I bound to the Ir vacancy in AlIr (Pm-3m, #221) (I next to 8 Al and 6 Ir) was studied in r²SCAN+rVV10 on rescaled r²SCAN geometries (remark: not checked against measurements; the real crystal is probably full of vacancies, unlike this ideal one; the small cell strains the interstitial, raising its energy), where its binding energy of interstitial I to the vacancy (positive if they attract, without zero-point energy) equals 6.53 eV and its binding energy of interstitial I to the vacancy (positive if they attract, with zero-point energy from r2SCAN) equals 6.54 eV.
I bound to the Os vacancy in AlOs (Pm-3m, #221) (I next to 8 Al and 6 Os) was studied in PBEsol on rescaled r²SCAN geometries (remark: not checked against measurements; the lowest interstitial has a host atom off its site, which may take a high barrier to reach; the small cell strains the interstitial, raising its energy), where its binding energy of interstitial I to the vacancy (positive if they attract, without zero-point energy) equals 7.29 eV and its binding energy of interstitial I to the vacancy (positive if they attract, with zero-point energy from r2SCAN) equals 7.30 eV.
Within r²SCAN+rVV10 on rescaled r²SCAN geometries, I bound to the Hf vacancy in hafnium nitride (HfN) (Fm-3m, #225) (I next to 6 N and 12 Hf) (remark: not checked against measurements; the lowest interstitial has a host atom off its site, which may take a high barrier to reach; the small cell strains the interstitial, raising its energy) is found to have a binding energy of interstitial I to the vacancy (positive if they attract, without zero-point energy) of 7.23 eV and a binding energy of interstitial I to the vacancy (positive if they attract, with zero-point energy from r2SCAN) of 7.24 eV.
I bound to the Ti vacancy in titanium trialuminide (TiAl3) (I4/mmm, #139) (I next to 3 Ti and 9 Al, one Al atom moved from its own site to a site of Ti) was studied in RPBE on rescaled r²SCAN geometries (remark: not checked against measurements; the lowest interstitial has a host atom off its site, which may take a high barrier to reach; a lower, broken-up form of the interstitial isn't counted), where its binding energy of interstitial I to the vacancy (positive if they attract, without zero-point energy) equals 2.99 eV and its binding energy of interstitial I to the vacancy (positive if they attract, with zero-point energy from r2SCAN) equals 2.99 eV.
Within r²SCAN+rVV10 on rescaled r²SCAN geometries, I trapped at a vacancy of Ti in TiAlN2 (I41/amd) (I next to 6 N and 3 Ti, one Al atom moved from its own site to a site of Ti) (remark: not checked against measurements; the small cell strains the interstitial, raising its energy; the lone vacancy reconstructs, with one Al atom moved from its own site to a site of Ti) is found to have a binding energy of interstitial I to the vacancy (positive if they attract, without zero-point energy) of 4.32 eV and a binding energy of interstitial I to the vacancy (positive if they attract, with zero-point energy from r2SCAN) of 4.33 eV.
Within DFT (r2SCAN), I trapped at a vacancy of Al in PtAl2 (Fm-3m) (I next to 4 Pt and 6 Al) (remark: not checked against measurements; the lowest interstitial has a host atom off its site, which may take a high barrier to reach; in the undisturbed crystal it would dissolve less, bind to vacancies much more strongly and perhaps move faster) is found to have a binding energy of interstitial I to the vacancy (positive if they attract, without zero-point energy) of 1.59 eV and a binding energy of interstitial I to the vacancy (positive if they attract, with zero-point energy) of 1.58 eV.
Within r²SCAN+rVV10 on rescaled r²SCAN geometries, I bound to the C vacancy in titanium carbide (TiC) (Fm-3m, #225) (I next to 6 Ti and 12 C) (remark: not checked against measurements; the small cell strains the interstitial, raising its energy; the small cell strains the trapped impurity, raising its energy) is found to have a binding energy of interstitial I to the vacancy (positive if they attract, without zero-point energy) of 4.13 eV and a binding energy of interstitial I to the vacancy (positive if they attract, with zero-point energy from r2SCAN) of 4.13 eV.